{"compound": "gas-phase reaction Si(CH3)3(NHSi(CH3)3) + SiH(NH2)3 → SiH(CH3)3 + Si(CH3)3(NHSi(NH2)3)", "system": "second reactant: a molecular model of a hydride on nitride; surface modeled: silicon nitride", "method": "r2SCAN-D4//ωB97X-D3(BJ)", "remark": "not checked against measurements", "reaction enthalpy at 298 K [kJ/mol]": -17.3}
{"compound": "gas-phase ligand exchange between HfCl₄ and Si₂H₆ to form HfHCl₃ and SiH₃SiH₂Cl", "method": "ωB97M-V//ωB97X-D3(BJ)", "remark": "not checked against measurements", "reaction enthalpy at 298 K [kJ/mol]": 109.1, "Gibbs energy of reaction at 100 °C and 1 bar [kJ/mol]": 98.2, "Gibbs energy of reaction at 200 °C and 1 bar [kJ/mol]": 95.2, "Gibbs energy of reaction at 300 °C and 1 bar [kJ/mol]": 92.2, "Gibbs energy of reaction at 400 °C and 1 bar [kJ/mol]": 89.2}
{"compound": "gas-phase reaction PtO → Pt + O", "method": "rev-vdW-DF2//PBE0-D3(BJ)", "remark": "not checked against measurements; spin-orbit coupling is treated only roughly; a ground state's spin is unsure", "reaction enthalpy at 298 K [kJ/mol]": 449.1}
{"compound": "gas-phase reaction Hf(MeCp)2(CH3)2 + SiH3NHSiH3 → Hf(N(SiH3)2)(MeCp)(CH3)2 + MeCpH", "system": "second reactant: a molecular model of an imide bridge; surface modeled: silicon nitride; MeCpH: 1-methylcyclopentadiene", "method": "PBE0-D3(BJ)//ωB97X-D3(BJ)", "remark": "not checked against measurements", "reaction enthalpy at 298 K [kJ/mol]": 58.7}
{"compound": "gas-phase reaction RuO4 + Si(OH)3(Si(OH)3) → RuO2(OSi(OH)3)2", "system": "second reactant: a molecular model of an oxygen vacancy, which is an Si-Si bond; surface modeled: silica", "method": "PW6B95-D3(BJ)//ωB97X-D3(BJ)", "remark": "not checked against measurements", "reaction enthalpy at 298 K [kJ/mol]": -496.0}
{"compound": "gas-phase reaction SiH2Br2 → SiHBr + HBr", "method": "rev-vdW-DF2//PBE0-D3(BJ)", "remark": "not checked against measurements", "reaction enthalpy at 298 K [kJ/mol]": 252.5}
{"compound": "gas-phase ligand exchange Ir(acac)(CO)2 + SiH(CH3)3 → IrH(CO)2 + Si(CH3)3(OC(CH3)(CHC(CH3)(O)))", "system": "acac: acetylacetonate", "method": "PW6B95-D3(BJ)//ωB97X-D3(BJ)", "remark": "not checked against measurements", "reaction enthalpy at 298 K [kJ/mol]": 130.1}
{"compound": "gas-phase ligand exchange CoCp(CO)2 + AlH3 → CoH(CO)2 + AlH2Cp", "method": "PW6B95-D3(BJ)//ωB97X-D3(BJ)", "remark": "not checked against measurements", "reaction enthalpy at 298 K [kJ/mol]": 114.6}
{"compound": "gas-phase reaction ScBr3 → ScBr2 + Br", "method": "ωB97M-V//PBE0-D3(BJ)", "remark": "not checked against measurements; unsure, as CCSD(T) disagrees", "reaction enthalpy at 298 K [kJ/mol]": 407.7}
{"compound": "gas-phase reaction InCl2(NHiPr) → InCl2(NH2) + propene", "method": "r2SCAN-D4//PBE0-D3(BJ)", "remark": "not checked against measurements", "reaction enthalpy at 298 K [kJ/mol]": 69.6}
{"compound": "gas-phase reaction As(OEt)3 → As(OH)(OEt)2 + C2H4", "method": "ωB97M-V//PBE0-D3(BJ)", "remark": "not checked against measurements", "reaction enthalpy at 298 K [kJ/mol]": 52.9, "Gibbs energy of reaction at 298 K and 1 bar [kJ/mol]": 4, "Gibbs energy of reaction at 500 K and 1 bar [kJ/mol]": -32, "Gibbs energy of reaction at 700 K and 1 bar [kJ/mol]": -68}
{"compound": "gas-phase reaction Pd(hfac)2 + H2 → PdH(hfac) + Hhfac", "system": "hfac: hexafluoroacetylacetonato", "method": "ωB97M-V//PBE0-D3(BJ)", "remark": "not checked against measurements", "reaction enthalpy at 298 K [kJ/mol]": 133.8, "Gibbs energy of reaction at 298 K and 1 bar [kJ/mol]": 102, "Gibbs energy of reaction at 500 K and 1 bar [kJ/mol]": 79, "Gibbs energy of reaction at 700 K and 1 bar [kJ/mol]": 57}
{"compound": "the gas-phase reaction cyclo[CH(SiI3)CHCHCHCH] → cyclo[CH(SiI2)CHCHCHCH] + I", "method": "ωB97M(2)//PBE0-D3(BJ)", "remark": "not checked against measurements", "reaction enthalpy at 298 K [kJ/mol]": 298.0}
{"compound": "gas-phase reaction Al(N(CH3)2)(C2H5)2 → Al(N(CH3)2) + CH3CH2CH2CH3", "method": "RPBE//PBE0-D3(BJ)", "remark": "not checked against measurements", "reaction enthalpy at 298 K [kJ/mol]": 72.4}
{"compound": "the gas-phase reaction Al(NiPr2)3 → AlH(NiPr2)2 + iPrN=CMe2", "method": "ωB97M(2)//PBE0-D3(BJ)", "remark": "not checked against measurements", "reaction enthalpy at 298 K [kJ/mol]": 125.4}
{"compound": "gas-phase reaction WCp2H2 + NH3 → WCpH2(NH2) + CpH", "method": "ωB97M-V//PBE0-D3(BJ) in PySCF", "remark": "not checked against measurements", "reaction enthalpy at 298 K [kJ/mol]": 194.5}
{"compound": "gas-phase reaction Mo(cyclo[CH2CHCHCHCHCHCH])(CO)2 + Si(OH)2(OSiH3)2 → MoH(cyclo[CH2CHCHCHCHCHCH])(OSi(OH)(OSiH3)2)(CO)2", "system": "second reactant: a molecular model of a geminal silanol; surface modeled: silica", "method": "PW6B95-D3(BJ)//ωB97X-D3(BJ)", "remark": "not checked against measurements", "reaction enthalpy at 298 K [kJ/mol]": -91.3}
{"compound": "gas-phase reaction MoO2Cl → MoO2 + Cl", "method": "optB88-vdW//PBE0-D3(BJ)", "reaction enthalpy at 298 K [kJ/mol]": 447.7}
{"compound": "gas-phase reaction cyclo[CH(CH2CH3)CH2CH2CH2CH2CH2] → cyclo[C(CH2CH3)CH2CH2CH2CH2CH] + H2", "method": "RPBE//PBE0-D3(BJ)", "remark": "not checked against measurements", "reaction enthalpy at 298 K [kJ/mol]": 87.6}
{"compound": "the gas-phase reaction Lu(OMe)3 → LuH(OMe)2 + HCHO", "method": "r2SCAN-D4//PBE0-D3(BJ)", "remark": "not checked against measurements", "reaction enthalpy at 298 K [kJ/mol]": 262.5}
{"compound": "the gas-phase reaction Al(N(CH3)2)(CH3)2 → Al(N(CH3)2)(CH3) + CH3", "method": "r2SCAN+rVV10//PBE0-D3(BJ)", "remark": "not checked against measurements", "reaction enthalpy at 298 K [kJ/mol]": 322.7}
{"compound": "gas-phase reaction Cu(OEt) → CuH + MeCHO", "method": "ωB97M(2)//PBE0-D3(BJ)", "remark": "not checked against measurements", "reaction enthalpy at 298 K [kJ/mol]": 55.2}
{"compound": "gas-phase proton-transfer reaction Ir(CH₂CHCH₂)(CO)₃ + N₂H₄ → Ir(NH₂NH)(CO)₃ + CH₃CHCH₂", "method": "PBE0-D3(BJ)//ωB97X-D3(BJ)", "remark": "the same calculation in ωB97M-V missed its lab check on transition metals' reaction enthalpies", "reaction enthalpy at 298 K [kJ/mol]": 27.5}
{"compound": "gas-phase reaction Si(CH3)3(N(C(CH3)(NCH3))(CH3)) → Si(CH2)(CH3)(N(C(CH3)(NCH3))(CH3)) + CH4", "method": "CCSD(T)//PBE0-D3(BJ)", "remark": "not checked against measurements", "reaction enthalpy at 298 K [kJ/mol]": 170.4}
{"compound": "abstraction reaction RuCl₄ + SiCl₃ → RuCl₃ + SiCl₄ in the gas phase", "method": "r2SCAN-D4//ωB97X-D3(BJ)", "remark": "the same calculation in ωB97M-V missed its lab check on transition metals' reaction enthalpies; a ground state's spin is unsure", "reaction enthalpy at 298 K [kJ/mol]": -191.8}
{"compound": "the gas-phase reaction PH2(NH2) → PH + NH3", "method": "PBE0-D3(BJ)", "remark": "not checked against measurements", "reaction enthalpy at 298 K [kJ/mol]": 191.7, "reaction entropy at 298 K and 1 bar [J/(mol K)]": 129}
{"compound": "gas-phase reaction Ti(OMe)4 + NH3 → Ti(NH2)(OMe)3 + MeOH", "method": "r2SCAN-D4//PBE0-D3(BJ)", "remark": "not checked against measurements", "reaction enthalpy at 298 K [kJ/mol]": 70.5}
{"compound": "the gas-phase reaction Sb(SiMe3)3 + HF → Sb(SiMe3)2F + SiHMe3", "method": "ωB97M-V//PBE0-D3(BJ)", "remark": "not checked against measurements", "reaction enthalpy at 298 K [kJ/mol]": 22.3, "Gibbs energy of reaction at 298 K and 1 bar [kJ/mol]": 6, "Gibbs energy of reaction at 500 K and 1 bar [kJ/mol]": -6, "Gibbs energy of reaction at 700 K and 1 bar [kJ/mol]": -17}
{"compound": "gas-phase reaction WH2Cp2 → WH2Cp + Cp", "method": "optB88-vdW//PBE0-D3(BJ)", "remark": "not checked against measurements; a ground state's spin is unsure", "reaction enthalpy at 298 K [kJ/mol]": 523.6}
{"compound": "gas-phase reaction AlHF2 → AlF + HF", "method": "r2SCAN-D4//PBE0-D3(BJ)", "remark": "the same calculation in ωB97M-V missed its lab check", "reaction enthalpy at 298 K [kJ/mol]": 252.5}
{"compound": "gas-phase reaction Al(CH3CH(CH3)O)(CH3)2 + cyclo[OSiH2OSiH2OSiH2] → Al(OSiH2OSiH2OSiH2CH3)(CH3CH(CH3)O)(CH3)", "system": "second reactant: a molecular model of a siloxane ring of three Si; surface modeled: silica", "method": "ωB97M-V//ωB97X-D3(BJ)", "remark": "not checked against measurements; the new group bends back onto the metal, which a surface may not allow", "reaction enthalpy at 298 K [kJ/mol]": -131.2, "Gibbs energy of reaction at 100 °C and 1 bar [kJ/mol]": -58.6, "Gibbs energy of reaction at 200 °C and 1 bar [kJ/mol]": -39.2, "Gibbs energy of reaction at 300 °C and 1 bar [kJ/mol]": -20.0, "Gibbs energy of reaction at 400 °C and 1 bar [kJ/mol]": -0.9}
{"compound": "gas-phase reaction PH2(NEtMe) → PH3 + MeN=CHMe", "method": "CCSD(T)//PBE0-D3(BJ)", "remark": "not checked against measurements", "reaction enthalpy at 298 K [kJ/mol]": 55.5}